First-principles data

According to r2SCAN meta-GGA, a neutral Zn vacancy (site 3 of 7) in Zn7S6Se (Cm) (28-atom cell) has an average nearest-neighbor outward relaxation at the defect site of -0.028 angstrom and a maximum host-atom displacement of 0.105 angstrom.
According to r2SCAN meta-GGA, the neutral point defect V_Rb in AuKRbSb (P2₁/m, #11) (32-site supercell) has an average nearest-neighbor outward relaxation at the defect site of -0.061 angstrom and a maximum host-atom displacement of 0.603 angstrom.
At the r2SCAN meta-GGA level, the neutral point defect Pd_Al in Al₃CuNiPdZr₃ (P-6, #174) (27-site supercell) shows an average nearest-neighbor outward relaxation at the defect site of 0.005 angstrom and a maximum host-atom displacement of 0.136 angstrom.
At the HSE06 hybrid DFT level, the neutral point defect Te_Se in ordered Sn₀.₂₅Ge₀.₇₅Se₀.₂₅Te₀.₇₅ (Cm, #8) (48-site supercell) shows an average nearest-neighbor outward relaxation at the defect site of 0.075 angstrom and a maximum host-atom displacement of 0.141 angstrom.
At the r2SCAN meta-GGA level, the neutral point defect V_Cu (next to 3 Ag and 9 Cu) in Cu₇Ag₂ (C2/m, #12) (27-site supercell) shows an average nearest-neighbor outward relaxation at the defect site of -0.019 angstrom and a maximum host-atom displacement of 0.071 angstrom.
At the HSE06 hybrid DFT level, the neutral point defect V_F in AlIrF₆ (R-3, #148) (32-site supercell) shows an average nearest-neighbor outward relaxation at the defect site of 0.049 angstrom and a maximum host-atom displacement of 0.261 angstrom.
At the r2SCAN meta-GGA level, the neutral point defect V_Al (site 3 of 3) in ordered Al₀.₇₅Ga₀.₂₅N (P3m1, #156) (32-site supercell) shows an average nearest-neighbor outward relaxation at the defect site of 0.221 angstrom and a maximum host-atom displacement of 0.269 angstrom.
At the r2SCAN meta-GGA level, the neutral point defect V_Al in Al₂Si₂O₇ (P2₁/c, #14) (44-site supercell) shows an average nearest-neighbor outward relaxation at the defect site of 0.250 angstrom and a maximum host-atom displacement of 0.483 angstrom.
According to r2SCAN meta-GGA, the neutral point defect V_Cu in Cu₃YO₄ (Pm-3n, #223) (32-site supercell) has an average nearest-neighbor outward relaxation at the defect site of 0.179 angstrom and a maximum host-atom displacement of 0.179 angstrom.
At the r2SCAN meta-GGA level, the neutral point defect V_H in Cs₃H₂Br (P-3m1, #164) (24-site supercell) shows an average nearest-neighbor outward relaxation at the defect site of 0.122 angstrom and a maximum host-atom displacement of 0.126 angstrom.
At the r2SCAN meta-GGA level, a neutral Ga vacancy in CeNiGa (P-62m) (27-atom cell) shows an average nearest-neighbor outward relaxation at the defect site of 0.027 angstrom and a maximum host-atom displacement of 0.232 angstrom.
At the r2SCAN meta-GGA level, a neutral Al-on-Ti antisite in TiMo5PtAl (Pmm2) (32-atom cell) shows an average nearest-neighbor outward relaxation at the defect site of 0.008 angstrom and a maximum host-atom displacement of 0.061 angstrom.
According to r2SCAN meta-GGA, the neutral point defect V_Li in SnLiS₂ (R-3m, #166) (28-site supercell) has an average nearest-neighbor outward relaxation at the defect site of 0.081 angstrom and a maximum host-atom displacement of 0.102 angstrom.
At the DFT (PBEsol) level, the neutral point defect Pb_Sn (next to 6 S) in SnPb₃S₃Se (Cm, #8) (48-site supercell) shows an average nearest-neighbor outward relaxation at the defect site of 0.052 angstrom and a maximum host-atom displacement of 0.058 angstrom.
At the r2SCAN meta-GGA level, the neutral point defect V_La in ZnLa₂Ca (P4/mmm, #123) (32-site supercell) shows an average nearest-neighbor outward relaxation at the defect site of -0.052 angstrom and a maximum host-atom displacement of 0.231 angstrom.
At the r2SCAN meta-GGA level, a neutral Au vacancy (site 3 of 5) in MgAu14Al (P4/mmm) (32-atom cell) shows an average nearest-neighbor outward relaxation at the defect site of -0.051 angstrom and a maximum host-atom displacement of 0.101 angstrom.
At the r2SCAN meta-GGA level, the neutral point defect V_Pd in PdPtHfSc (F-43m, #216) (32-site supercell) shows an average nearest-neighbor outward relaxation at the defect site of -0.045 angstrom and a maximum host-atom displacement of 0.065 angstrom.
At the r2SCAN meta-GGA level, the neutral point defect Ti_Cu in CuCo₄Ti (F-43m, #216) (24-site supercell) (remark: doubtful) shows an average nearest-neighbor outward relaxation at the defect site of 0.030 angstrom and a maximum host-atom displacement of 0.117 angstrom.
According to r2SCAN meta-GGA, the neutral point defect Ti_Ag in AgTi₂ZrN (P4/mmm, #123) (30-site supercell) has an average nearest-neighbor outward relaxation at the defect site of -0.045 angstrom and a maximum host-atom displacement of 0.198 angstrom.
According to r2SCAN meta-GGA, the neutral point defect V_Nb (site 2 of 3) in Nb₃ZrC₃ (R3m, #160) (28-site supercell) has an average nearest-neighbor outward relaxation at the defect site of -0.006 angstrom and a maximum host-atom displacement of 0.117 angstrom.
According to r2SCAN meta-GGA, the neutral point defect V_Ba in Sn₄Ir₃RhBa₂ (P-4m2, #115) (30-site supercell) has an average nearest-neighbor outward relaxation at the defect site of -0.034 angstrom and a maximum host-atom displacement of 0.101 angstrom.
At the r2SCAN meta-GGA level, the neutral point defect V_In (site 1 of 2) in AlIn₅As₆ (P31m, #157) (36-site supercell) shows an average nearest-neighbor outward relaxation at the defect site of -0.245 angstrom and a maximum host-atom displacement of 0.270 angstrom.
According to r2SCAN meta-GGA, the neutral point defect C_Si in Ge₃SiC (C2/m, #12) (30-site supercell) has an average nearest-neighbor outward relaxation at the defect site of -0.300 angstrom and a maximum host-atom displacement of 0.341 angstrom.
At the r2SCAN meta-GGA level, the neutral point defect In_P (site 4 of 4) in In₆NP₄As (P3m1, #156) (36-site supercell) shows an average nearest-neighbor outward relaxation at the defect site of 0.174 angstrom and a maximum host-atom displacement of 0.362 angstrom.